Calculated properties

RaSi4O9 (P-6c2)
functional: HSE06
calculated minimum direct energy gap: 6.21 eV

Rb2TiO3 (Cmce)
functional: DD-r2SCANH with spin-orbit coupling
offset of the lowest direct gap above the band gap computed with DD-r²SCANH: 0.02 eV

Cs2ZrO3 (Cmcm)
functional: HSE06
calculated band gap: 5.40 eV

Zr5Al4 (P63/mcm), (10-10) surface
functional: r²SCAN
E_surf: 1.72 J m-2

HfTa5C4 (C2/m)
functional: r²SCAN
net spin moment: 0.00 μ_B/atom

PuCuAl (Imma)
functional: r²SCAN
site magnetic moment (max.): 5.05 μ_B
magnetization: 0.00 T
absolute DOS spin polarization at E_F: 0.00 %
min(E_non-FM) − E_FM: -31 meV per magnetic atom

Nd3GaC3 (Pmma)
functional: r2SCAN+D4
atomic volume: 19.9 Å³ per atom

Ag7PbCr8Zr8S32 (Fmm2)
functional: r²SCAN
ΔE_f: -1.17 eV per atom

BaPd2S4 (P2_1/m)
functional: HSE06
calculated band gap: 1.07 eV

GdPt2Sn (P63/mmc), (11-20) surface, slab: large
functional: learned potential, on a structure that it relaxed and DFT didn't
MLIP adsorption energy of H (MLIP-relaxed structure, no DFT relaxation): -0.68 eV
MLIP adsorption energy of N (MLIP-relaxed structure, no DFT relaxation): 0.27 eV
E_ads(H) − E_ads(N) from an MLIP (MLIP-relaxed structure, no DFT relaxation): -0.95 eV

defect chalcopyrite ZnAl2Te4
functional: HSE06
calculated band gap: 2.52 eV

Co5Ir3 (C2/c)
functional: r²SCAN
modulus of rigidity (G): 115 GPa
modulus of elasticity: 301 GPa

Rb2LiTlCl6 (Fm-3m)
functional: r2SCAN+rVV10
net spin moment: 0.00 μ_B/atom

wurtz-stannite Ag2CdSiS4
functional: HSE06
net spin moment: 0.00 μ_B/atom

spinel CdRh2O4
functional: the study of doping limits (r2SCAN, against HSE06's band edges)
depth of the n-type pinning level below the bottom of the conduction band: 0.40 eV
E_F − E_V at the p-type doping limit: -1.10 eV

AcSc11Al12N24 (Pm), (10-1) face
functional: r²SCAN
E_surf: 1.71 J m-2

Ca2Ga2GeO7 (P2_1)
functional: r²SCAN
ΔE_f: -2.49 eV per atom

La2O2(CO3) (Ama2)
functional: r²SCAN
net spin moment: 0.00 μ_B/atom

Ca7Hg(O2)8 (P1), (01-1) surface
functional: r²SCAN
E_surf: 0.68 J m-2

Y3CuSiS7 (P6_3), (10-10) face
functional: r²SCAN
ionization potential: 5.83 eV

FeCo6Al5 (P4/mmm)
functional: r²SCAN
site magnetic moment (max.): 3.04 μ_B
magnetization: 0.00 T
absolute DOS spin polarization at E_F: 0.00 %
min(E_non-FM) − E_FM: -6 meV per magnetic atom

CaMn2F6 (P4_2/mnm)
functional: r2SCAN+rVV10
bulk modulus K: 82 GPa

AcCu2Zn9 (I41/amd)
functional: r²SCAN
calculated band gap: 0.00 eV

Ca2Mg(CO3)3 (P-3c1)
functional: r2SCAN+rVV10
bulk modulus K: 96 GPa

AgInS2 (P-4m2), (001) surface
functional: r2SCAN+rVV10
E_surf: 0.41 J m-2

columbite TiO2, (110) face
functional: r2SCAN+rVV10
E_surf: 1.36 J m-2
experimental value: TiO2 (rutile, P42/mnm): mean surface energy = 2.2 J/m² (surface enthalpy)

half-Heusler HfRhBi
functional: r²SCAN
bulk modulus K: 139 GPa

ScInSe3 (R3m)
functional: r2SCAN+rVV10
layer exfoliation energy: 23.7 meV Å⁻²
E_exf (no vdW term): 9.79 meV Å⁻²

Ba4Pd3Cu (Pmm2)
functional: r2SCAN+rVV10
calculated density: 6.40 g/cm³
ΔE vs. competing phases: 19 meV per atom
cohesive energy (E_coh): 3.72 eV per atom
D(E_F): 0.46 per eV per atom

Ca6Sn2NF (Fm-3m)
functional: HSE06
calculated minimum direct energy gap: 0.62 eV
calculated electronic band gap E_g with SOC included: 0.50 eV
calculated density: 3.59 g/cm³
ΔE vs. competing phases: -41 meV per atom

TiGeO4 (Cmmm), Rh_Ti
functional: r2SCAN, against HSE06's band edges
position of the defect's donor level below E_CBM: 2.02 eV
acceptor level above the VBM: 1.61 eV
depth ΔE of the deepest defect level from the closer of E_c and E_v: 1.28 eV

In3AlN4 (Cm)
functional: HSE06
ΔE_f: -0.26 eV per atom